DFT results

stannite Cu2CdSnS4 in I-42m, Sb on Sn's site | r2SCAN with HSE06 band edges | ε(+/0) − E_v 0.71 eV | E_c − ε(+/0) 0.35 eV
Ba3SrCa2Te6 in C2/m, (512)-oriented surface, terminated by Ba2SrCaTe4 (out of Ba3SrCa2Te6), with Ba3SrCa2Te6 beneath, from the bulk band edges | r2SCAN+rVV10 | electron affinity (EA) 2.7 eV